Calculated properties

rev-vdW-DF2//r2SCAN+rVV10 run on Br2 on Si(100)-(2×1) with each dimer atom capped by a single H, coverage 0.85 per nm², intact (remark: not checked against measurements; at best metastable, as a reacted form is lower in r2SCAN+rVV10) finished: adsorption energy E_ads (negative = exothermic) = -0.39 eV
harmonic transition-state theory on optB88-vdW//rev-vdW-DF2 run on dissociation of adsorbed Ni(CH3NC(CH3)NCH2) into Ni* and CH3NC(CH3)NCH2* on Ni(111) (remark: the same calculation in rev-vdW-DF2 missed its lab check on barriers) finished: log10 k_fwd (s⁻¹) at 200 °C = 8.5, log10 k_fwd (s⁻¹) at 300 °C = 9.2, log10 k_fwd (s⁻¹) at 400 °C = 9.7, 300 °C reverse rate constant per site at unit coverages, log10(k/s⁻¹) = 10.6
transition-state theory on r2SCAN+rVV10 (no better than guessing on published processes) run on clean Cu(111) vs. amorphous SiO2 with 4.1 OH/nm², initial uptake of AlCl3 after the inhibitor (dimethylamino)trimethylsilane (100 Pa; a full layer wherever it stays), precursor at 10 Pa (remark: this method missed its lab check on sticking probabilities; first steps on ideal surfaces, not a film's selectivity; one patch of a glass that a learned potential made; the reference surface relaxed to a lower form; the slab has a lower form; this approach missed its lab check on selectivity; uptake on Cu(111) may be too high; uptake on SiO2 may be too high) finished: log10(R_Cu(111)/R_SiO2) for uptake at 150 °C = 9.0
ωB97X-D3(BJ) run on TS for the homogeneous vapor-phase exchange of ligands that converts CuCl and Al(C2H5)3 into Cu(C2H5) and Al(C2H5)2Cl, singlet path, step 2 of 2 finished: modulus of the imaginary frequency ω‡ = 34 1/cm, length of the additional Cu-Al bond between the two reactants = 2.37 Å, MBO of the extra Cu–Al bond between the two reactants = 0.18, r(Cu-C) for the shorter additional inter-reactant bond = 2.24 Å, Cu–C Mayer bond order (shorter extra bond linking the reactants) = 0.31, d(Cu–C) of the longer extra bond linking the two reactants = 2.43 Å
CCSD(T)//ωB97X-D3(BJ) run on the gas-phase dissociative ionization e⁻ + Si(CF3)Cl3 → SiCl3⁺ + CF3 + 2 e⁻ (remark: not checked against measurements) finished: thermochemical threshold at 0 K = 11.50 eV
a collision-limit estimate on r2SCAN-D4//PBE0-D3(BJ) with Lindemann falloff run on gas-phase reaction Ta(CH3O)5 → TaO(CH3O)4 + CH3 (remark: not checked against measurements) finished: log10 of the upper-bound rate coefficient in s⁻¹ (300 °C, 100 Pa N2 buffer gas) = -11.1
HSE06 on r2SCAN geometries run on amorphous gallium zinc oxide with an atomic Ga:Zn ratio of 2:1, Ga atom (neighbours O at 1.81, 1.83 and 1.90 Å; nearest metal Ga at 3.06 Å; 2.05 Å from the defect) with the most spin in its sphere at an O vacancy holding one H (charge 0; as H on metal; the missing O was bonded to 3 Ga; nearest metals Ga at 1.6 Å, Ga at 2.1 Å, Ga at 2.1 Å, Zn at 3.4 Å and Ga at 3.5 Å) (remark: not checked against measurements; a learned potential made the glass; this method's Ga and In couplings were 30 to 70% too small in two measured radicals; the isotropic part lacks core polarization; this form is never the stable one in HSE06) finished: ⁶⁹Ga Fermi-contact hyperfine constant = 1052 MHz, principal value of A(⁶⁹Ga) with the smallest magnitude = 999 MHz, intermediate-magnitude principal component of the gallium-69 hyperfine interaction = 1001 MHz, principal value of A(⁶⁹Ga) with the largest magnitude = 1156 MHz
CCSD(T)//ωB97X-D3(BJ) run on gas-phase dissociative electron attachment e⁻ + tBuSH → tBu + SH⁻, parent molecule: tert-butanethiol (remark: not checked against measurements) finished: thermochemical threshold at 0 K = 0.83 eV
r2SCAN-D4//ωB97X-D3(BJ) run on gas-phase electron-impact dissociative ionization Co(NO) + e⁻ → NO⁺ + Co + 2e⁻ (remark: not checked against measurements; the double hybrid and the other functionals disagree; a ground state's spin is unsure; lacks the spin-orbit correction) finished: thermochemical threshold at 0 K = 11.38 eV
transition-state theory on optB88-vdW//r2SCAN+rVV10 run on bare tungsten(110), tetrakis(dimethylamido)molybdenum adsorbed on a full inhibitor layer of (dimethylamino)trimethylsilane (bound by SiMe3(NMe2) → SiC5H14N* + ½ H2; 2.0 per nm²), less one molecule per cell,, 1.48 nm² cell (remark: not checked against measurements; with estimated vibrations) finished: Arrhenius activation energy of molecular desorption at 250 °C = 2.69 eV, log10 k_des (k_des in s⁻¹) for desorption of the intact molecule at 150 °C = -8.9, log10 k_des (k_des in s⁻¹) for desorption of the intact molecule at 250 °C = -2.8, log10 k_des (k_des in s⁻¹) for desorption of the intact molecule at 350 °C = 1.4
harmonic transition-state theory on RPBE//rev-vdW-DF2 run on the reaction ScBr3* → ScBr2* + Br* on Al/Sc-terminated Al3Sc(111) finished: log10 k_fwd (s⁻¹) at 200 °C = 4.5, log10 k_fwd (s⁻¹) at 300 °C = 5.9, log10 k_fwd (s⁻¹) at 400 °C = 6.9, 300 °C reverse rate constant per site at unit coverages, log10(k/s⁻¹) = 11.4, log10 of the reaction probability per incident gas molecule at 300 °C = 0.0
ωB97X-D3(BJ) run on intermediate of the gas-phase reaction HN(CH3)2 + SiCl(OSiH3)3 → HCl + Si(OSiH3)3(N(CH3)2), singlet, whose only reacting bonds are the old H-N and the new Si-N; second reactant: a molecular model of a chloride; surface modeled: silica finished: r(H–N) of the scissile bond = 1.08 Å, MBO of the H–N bond that breaks in the reaction = 0.73, r(Si–Cl) of the scissile bond = 3.22 Å, MBO of the Si–Cl bond that breaks in the reaction = 0.17, H-Cl bond distance (bond that forms during the reaction) = 1.86 Å, MBO of the H–Cl bond that forms in the reaction = 0.36
r2SCAN run on Ta (Im-3m), B migration by the interstitial mechanism, path: the lowest for long-range travel finished: diffusion barrier = 1.05 eV
RPBE on rescaled r2SCAN geometries run on Au (Fm-3m, cubic), self-supporting film (orientation (111), thickness 0.24 nm), 1 atomic layer (remark: not checked against measurements) finished: E − E_bulk per atom at 0 K = 0.309 eV per atom, energy relative to bulk, normalised to the nominal surface area (T = 0 K) = 0.32 J/m²
rev-vdW-DF2 run on antiparallel (AP) bilayer PtSe2 at 50% of the sliding displacement from AbC/AcB to AbC/BaC, sites lettered from the bottom, anions in capitals (remark: not checked against measurements; sensitive to the choice of valence shells) finished: relative energy ΔE (reference: AbC AcB stacking) = 30.43 meV per unit cell, interlayer spacing d (between the facing atomic planes) = 2.961 Å
HSE06 run on free-standing GaSe monolayer with an Se adatom (remark: the same atoms are lower as another defect; such sites, shapes and spins missed their lab check) finished: net spin polarization N_↑ − N_↓ in the +2 charge state = 0.0 μB, net spin polarization N_↑ − N_↓ in the +1 charge state = 1 μB, net spin polarization N_↑ − N_↓ in the 0 charge state = 0.0 μB, net spin polarization N_↑ − N_↓ in the -1 charge state = 1 μB, net spin polarization N_↑ − N_↓ in the -2 charge state = 0.0 μB